According to r2SCAN on HSE06 geometries, the O<sub>N</sub>–Ti<sub>Al</sub> center in AlN (charge 0, spin 1, about Cs symmetry, nucleus: N with 3 Al at 1.85 to 1.86 Å and 1 Ti at 2.14 Å, 2.14 Å from the atom with the most spin) (remark: in a test radical the isotropic part was over 25% off the all-electron value) has a ¹⁴N Fermi contact hyperfine constant of -1.55 MHz and a dipolar hyperfine coupling T of ¹⁴N (A∥ = A<sub>iso</sub> + 2T) of 0.38 MHz.